First-principles data

| crystal | case | theory | remark | excess s-electron population in the atomic sphere over that of the same atom in the absence of the defect |
|---|---|---|---|---|
| amorphous InGaZnO_x (In/Ga/Zn molar ratio 2/1/3) | Zn atom (with a share of the trapped electrons; neighbours O at 2.01, 2.05 and 2.17 Å; nearest metal In at 2.77 Å; 4.71 Å from the defect) at interstitial H (charge -1; as a hydroxyl; nearest metals Zn at 2.2 Å, In at 2.4 Å, In at 2.6 Å, Zn at 2.7 Å and Zn at 2.8 Å) | r²SCAN | a learned potential made the glass; it may ionize in a larger cell; metals trap two of the electrons, and in HSE06 such forms are almost never as stable as charge +1 | 0.07 |
| a-InGaZnO4 | In atom (with a share of the trapped electrons; neighbours O at 2.23, 2.23, 2.25 and 2.41 Å; nearest metal In at 2.98 Å; 1.84 Å from the defect) at an O vacancy holding one H (charge -1; as H on metal; the missing O was bonded to 3 In; nearest metals In at 1.7 Å, In at 1.8 Å, In at 2.2 Å, Zn at 3.1 Å and In at 3.2 Å) | r²SCAN | a learned potential made the glass; it may ionize in a larger cell; metals trap two of the electrons, and in HSE06 such forms are almost never as stable as charge +1 | 0.19 |
| amorphous InGaZnO_x (In/Ga/Zn molar ratio 2/1/1) | In atom (with a share of the trapped electrons; neighbours O at 2.20, 2.20, 2.25, 2.29 and 2.37 Å; nearest metal In at 2.78 Å; 3.38 Å from the defect) at interstitial H (charge -1; as a hydroxyl; nearest metals In at 2.4 Å, Ga at 2.5 Å, In at 2.8 Å, In at 2.8 Å and In at 3.2 Å) | r²SCAN | a learned potential made the glass; it may ionize in a larger cell; metals trap two of the electrons, and in HSE06 such forms are almost never as stable as charge +1; includes a lasting rearrangement of the glass | 0.11 |
| gallium zinc oxide (amorphous, 5 Ga per 1 Zn) | Ga atom (with a share of the trapped electrons; neighbours O at 1.84, 1.89 and 1.92 Å; nearest metal Ga at 2.45 Å; 1.56 Å from the defect) at an O vacancy (charge 0; the missing O was bonded to 2 Ga and 1 Zn; nearest metals Ga at 1.6 Å, Ga at 1.6 Å, Zn at 2.3 Å, Ga at 2.9 Å and Ga at 3.2 Å) | r²SCAN | a learned potential made the glass | 0.08 |
| amorphous In-Ga-Zn oxide (In:Ga:Zn = 1:4:1) | Ga atom (with a share of the trapped electrons; neighbours O at 1.91, 1.93 and 1.97 Å; nearest metal Zn at 2.56 Å; 3.16 Å from the defect) at interstitial H (charge -1; as a hydroxyl; nearest metals Ga at 2.4 Å, Ga at 2.6 Å, Zn at 2.7 Å, Ga at 2.8 Å and In at 3.0 Å) | r²SCAN | a learned potential made the glass; it may ionize in a larger cell; metals trap two of the electrons, and in HSE06 such forms are almost never as stable as charge +1 | 0.14 |
| indium gallium oxide (amorphous, 1 In per 1 Ga) | In atom (with a share of the trapped electrons; neighbours O at 2.12, 2.20, 2.25, 2.40 and 2.59 Å; nearest metal In at 2.70 Å; 2.92 Å from the defect) at interstitial H (charge -1; as a hydroxyl; nearest metals Ga at 2.3 Å, Ga at 2.6 Å, In at 2.6 Å, In at 2.9 Å and Ga at 3.1 Å) | r²SCAN | a learned potential made the glass; metals trap two of the electrons, and in HSE06 such forms are almost never as stable as charge +1; includes a lasting rearrangement of the glass | 0.14 |